formula; symmetry; case; theory; volume per atom [A^3/atom]
SrMgSe₂; R3̄m; +0.5% equibiaxial strain in (0001); PET-OMat-S (machine-learned potential); 26
SrPd2In; P63/mmc; +0.5% uniaxial strain along [11-20]; PBEsol; 23